First-principles data

| Compound | Symmetry | Method | Wavelength (dip in reflectance) [nm] | Reflectance (dip in reflectance) [%] |
|---|---|---|---|---|
| Sc$_{5}$Rh$_{4}$Ir | P4/mmm, tetragonal | r²SCAN | 410 | 27 |
| EuMgCdTl | F$\bar{4}$3m, cubic | r²SCAN | 440 | 53 |
| MgHfPdIn | F$\bar{4}$3m, cubic | r²SCAN | 420 | 33 |
| LaTc$_{2}$Si$_{2}$B | P4/mmm, tetragonal | r²SCAN | 440 | 36 |